DFT results

compound & symmetry & theory & result \\
\hline
Mn7Ni8Al5 & I4/mmm & r²SCAN & elastic shear modulus 63 GPa; elastic modulus (E) 157 GPa \\
lithium bismuth tantalum oxide (Li$_2$BiTaO$_6$) & Pc & G0W0 from r2SCAN & calculated G0W0 band gap 2.63 eV \\